Calculated properties

* a-Te-Ge-In (22 at.% Ge and 14 at.% In, balance Te): r2SCAN with HSE06's shift (remark: a learned potential made the glass; this method failed a lab check: Tauc gap, between like materials) calculated optical band gap (Tauc) 0.651 eV
* a-Ge-As-Se-Te (18 at.% As, 16 at.% Se and 16 at.% Te, balance Ge): r2SCAN with HSE06's shift (remark: a learned potential made the glass; this method failed a lab check: Tauc gap, between like materials) calculated optical band gap (Tauc) 0.426 eV
* amorphous hafnium aluminum titanium oxide (Hf0.64Al0.31Ti0.05O1.845): r2SCAN (remark: a learned potential made the glass) total dielectric constant (electronic + ionic) 16.2
* a-Te-As-Ge-Sb (37 at.% As, 13 at.% Ge and 8 at.% Sb, balance Te): r2SCAN with HSE06's shift (remark: a learned potential made the glass; this method failed a lab check: Tauc gap, between like materials) calculated optical band gap (Tauc) 0.640 eV
* a-Si21.8Ca10.5Zr5.3O58.1N4.4: r2SCAN+rVV10 (remark: a learned potential made the glass) mass density ρm 3.115 g cm⁻³, modulus of elasticity 80.9 GPa, cation coordination number (mean) 4.90, average bond distance 1.995 Å, energy of formation from the elements -3.05 eV/atom
* amorphous aluminum zirconium silicon oxide (Al0.61Zr0.32Si0.07O1.695): r2SCAN (remark: a learned potential made the glass) total dielectric constant (electronic + ionic) 11.9
* amorphous zirconium tantalum oxide (Zr0.68Ta0.32O2.16): r2SCAN (remark: a learned potential made the glass) total dielectric constant (electronic + ionic) 22.9
* amorphous hafnium yttrium oxide (Hf0.66Y0.34O1.83): r2SCAN+rVV10 (remark: a learned potential made the glass) mass density ρm 8.036 g cm⁻³, modulus of elasticity 127 GPa, cation coordination number (mean) 6.34, average bond distance 2.175 Å, energy of formation from the elements -3.78 eV/atom
* a-Al-Mg-O (cation ratio Al:Mg = 87:13): r2SCAN (remark: a learned potential made the glass) total dielectric constant (electronic + ionic) 8.12
* amorphous silicon tantalum oxide (Si0.5Ta0.5O2.25): r2SCAN+rVV10 (remark: a learned potential made the glass) mass density ρm 4.958 g cm⁻³, modulus of elasticity 76.5 GPa, cation coordination number (mean) 4.72, average bond distance 1.805 Å, energy of formation from the elements -2.98 eV/atom
* a-Se-Ge (48 at.% Ge, balance Se): r2SCAN (remark: a learned potential made the glass) total dielectric constant (electronic + ionic) 19.1
* amorphous titanium zinc niobium oxide (Ti0.58Zn0.31Nb0.11O1.745): r2SCAN+rVV10 (remark: a learned potential made the glass) mass density ρm 4.492 g cm⁻³, modulus of elasticity 106 GPa, cation coordination number (mean) 5.28, average bond distance 1.954 Å, energy of formation from the elements -2.85 eV/atom
* amorphous C33H27Si27N13 at 2.168 g/cm³: r2SCAN (remark: a learned potential made the glass) total dielectric constant (electronic + ionic) 8.06
* amorphous hafnium tantalum aluminum oxide (Hf0.52Ta0.27Al0.21O2.03): r2SCAN (remark: a learned potential made the glass) total dielectric constant (electronic + ionic) 17.2
* amorphous B54Al46 oxide: r2SCAN (remark: a learned potential made the glass) total dielectric constant (electronic + ionic) 5.59
* amorphous indium gallium tungsten oxide (In0.5Ga0.31W0.19O1.785): r2SCAN (remark: a learned potential made the glass) total dielectric constant (electronic + ionic) 13.5
* amorphous Al77Y12K11 oxide: r2SCAN with HSE06's shift (remark: a learned potential made the glass) calculated optical band gap (Tauc) 5.67 eV, n (λ = 633 nm) 1.661
* a-Hf25.7Al7.8Sc2.1O60.5N3.9: r2SCAN+rVV10 (remark: a learned potential made the glass) mass density ρm 8.178 g cm⁻³, modulus of elasticity 149 GPa, cation coordination number (mean) 5.92, average bond distance 2.062 Å, energy of formation from the elements -3.48 eV/atom
* amorphous Si65Mg28B7 oxide: r2SCAN+rVV10 (remark: a learned potential made the glass) mass density ρm 2.488 g cm⁻³, modulus of elasticity 78.6 GPa, cation coordination number (mean) 4.12, average bond distance 1.736 Å, energy of formation from the elements -2.94 eV/atom
* amorphous aluminum zirconium hafnium oxide (Al0.57Zr0.22Hf0.21O1.715): r2SCAN (remark: a learned potential made the glass) total dielectric constant (electronic + ionic) 13.2
* amorphous hafnium zirconium lanthanum scandium oxide (Hf0.41Zr0.31La0.18Sc0.1O1.86): r2SCAN (remark: a learned potential made the glass) total dielectric constant (electronic + ionic) 22.6
* a-Si38.5Ca3.3O14N44.2: r2SCAN+rVV10 (remark: a learned potential made the glass) mass density ρm 2.951 g cm⁻³, modulus of elasticity 197 GPa, cation coordination number (mean) 4.21, average bond distance 1.818 Å, energy of formation from the elements -1.49 eV/atom
* amorphous aluminum niobium oxide (Al0.65Nb0.35O1.85): r2SCAN with HSE06's shift (remark: a learned potential made the glass) calculated optical band gap (Tauc) 4.24 eV, n (λ = 633 nm) 1.937
* a-Te-Si-Sb-Ge (13 at.% Si, 11 at.% Sb and 5 at.% Ge, balance Te): HSE06 (remark: a learned potential made the glass) calculated E_gap (excl. tail states) 1.43 eV